Simulation summary

According to r²SCAN ΔSCF on r²SCAN+rVV10 geometries, a Cl atom (bonded to N of the surface) of reacted Cl2 (split into Cl (on Hf) and Cl (on N)) on aminated m-HfO2(001) with 3.8 bridging NH2/nm² and 3.8 bridging OH/nm² (coverage 0.95 × 10¹⁴ cm⁻²) (remark: not checked against measurements; the surface is metastable, as it has a lower form; other products may be lower; less sure, as electrons probably drifted into a level that the hole pulls down) has a core-level Cl 2p3/2 binding-energy shift (relative to Cl bonded to Cl in gaseous Cl2) of -3.53 eV and a final-state (screening) part of the Cl 2p3/2 shift (relative to Cl bonded to Cl in gaseous Cl2) of -1.81 eV.